Crystal	Symmetry	Method	Remark	Wavenumber of the most intense infrared band calculated with HSE06 [cm^-1]
DyMg₂Cr₃S₈	R-3m	HSE06	with a line 99% as strong at 367 cm⁻¹	305
P4Se3	Pnma	HSE06+D3	with a line 92% as strong at 328 cm⁻¹	377
CuCdVO₄	Cmcm	HSE06	with a line 100% as strong at 816 cm⁻¹	721
SrLaMnSbO6	Pc	HSE06	with a line 99% as strong at 342 cm⁻¹	367
Mg₂HgCdS₄	I-42m	HSE06	with a line 94% as strong at 240 cm⁻¹	339
Ho₃CrO₆	R-3	HSE06	with a line 87% as strong at 454 cm⁻¹	367
NaDyCu₆O₈	Pm-3	HSE06	with a line 93% as strong at 516 cm⁻¹	402
Ag₂ZnMnO₄	P2/c	HSE06	with a line 83% as strong at 410 cm⁻¹	612
Mn7F16	R-3	HSE06	with a line 82% as strong at 362 cm⁻¹	598